## SrRh4As2 (P42/mnm), (221) slab
r2SCAN meta-GGA results
specific surface energy: 1.32 J/m^2

## CsAu2Bi2 (C2/m), (001) slab
r²SCAN+rVV10 results
specific surface energy: 0.43 J/m^2

## Bi4GeTe7 (P-3m1), (10-13) surface
r²SCAN+rVV10 results
specific surface energy: 0.44 J/m^2

## TiRhZn (P-3m1), (10-10) slab
r2SCAN meta-GGA results
specific surface energy: 1.82 J/m^2

## CaZr2N3 (Pnma), (101) slab
r2SCAN meta-GGA results
specific surface energy: 1.22 J/m^2

## ZrFeCo (Imma), (110) slab
r2SCAN meta-GGA results
specific surface energy: 2.39 J/m^2

## BiIn(BO3)2 (C2), (10-1) surface
r2SCAN meta-GGA results
remark: perhaps lowered by a distortion
specific surface energy: 0.69 J/m^2

## SrPt4P6 (C2/c), (010) slab
r2SCAN meta-GGA results
specific surface energy: 1.56 J/m^2

## AuSn5Se4 (I4/mmm), (114) slab
r²SCAN+rVV10 results
specific surface energy: 0.38 J/m^2

## LiNdS2 (P21/c), (11-1) surface
r²SCAN+rVV10 results
specific surface energy: 0.71 J/m^2

## Ba16Zr12Ti3GeO48 (Fm-3m), (110) slab
r2SCAN meta-GGA results
specific surface energy: 1.14 J/m^2

## SrLaZnRuO6 (P21), (10-2) slab
r2SCAN meta-GGA results
specific surface energy: 1.25 J/m^2

## PrNiGe3 (Cmmm), (100) surface, no spin
r2SCAN meta-GGA results
specific surface energy: 1.22 J/m^2

## MnAsSe3 (C2/m), (010) surface
r²SCAN+rVV10 results
specific surface energy: 0.23 J/m^2

## B4C (Cm), (20-1) slab
r2SCAN meta-GGA results
remark: may be polar
specific surface energy: 2.90 J/m^2

## Li2B (Cmcm), (010) slab
r2SCAN meta-GGA results
specific surface energy: 0.71 J/m^2

## Hf4NbN5 (I4/m), (100) slab
DFT (PBEsol) results
specific surface energy: 2.18 J/m^2

## Ga3W(NO2)4(NO3)16 (P1), (010) slab
r²SCAN+rVV10 results
remark: perhaps lowered by a distortion
specific surface energy: 0.18 J/m^2

## Ta3Ru4Cu (Im-3m), (321) slab
r2SCAN meta-GGA results
specific surface energy: 2.86 J/m^2

## Ba3GaO5 (I4/mcm), (101) slab
r2SCAN meta-GGA results
specific surface energy: 0.55 J/m^2

## Co2ZrAl (Fm-3m), (331) surface
r2SCAN meta-GGA results
specific surface energy: 2.44 J/m^2

## PbMg7Sb8F40 (P1), (1-11) surface
r2SCAN meta-GGA results
specific surface energy: 0.39 J/m^2

## YAlC (Cmcm), (111) slab
vdW-DF3-opt2 results
specific surface energy: 1.06 J/m^2

## PrPdCd (P-62m), (11-21) slab, same orientation, cut at a different position
r2SCAN meta-GGA results
specific surface energy: 1.06 J/m^2